formula & symmetry & system & method & remark & result \\
\hline
MgWS$_{4}$ & P2/c & -4.5% biaxial strain in the (100) plane, other dimensions held & rSCAN & doubtful: the gap is so narrow that the bands may be crossed or inverted & theoretical lowest direct band-gap energy E$_{dir}$ 0.086 eV \\
CuZnIn & F$\bar{4}$3m & on the lattice of PtZnIn & SG4 & - & lowest optical phonon frequency at Γ (imaginary shown as negative) 105.4 cm^-1 \\
In$_{6}$S$_{2}$Se$_{2}$Te$_{5}$ & C2/m & - & optB86b-vdW & - & theoretical band gap 0.0 eV \\
tetragonal ordered Rb$_{0.25}$K$_{0.75}$AgSe & No. 107 & - & PBEsol & - & bulk modulus K 29 GPa \\